Zn12Nb3Ta [P-6m2] / SevenNet-l3i5 (machine-learned potential) / Hill-averaged shear modulus G_H 10.47 GPa / VRH-averaged elastic modulus E 30.18 GPa / elastic stiffness c11 100.2 GPa / elastic stiffness c12 96.50 GPa / elastic stiffness c13 58.17 GPa / elastic stiffness c33 141.8 GPa